First-principles data

Crystal	Space group	Functional	K0 [GPa]
HfTiSn₂C₄	P3m1	DFT-PBEsol	147
Ta₄Pd₃Pt₃	Cmmm	DFT-PBEsol	238
Cs2CdCl2Br2	I4/mmm	DFT-HSE06	16
K2NaBi	F-43m	DFT-PBEsol	15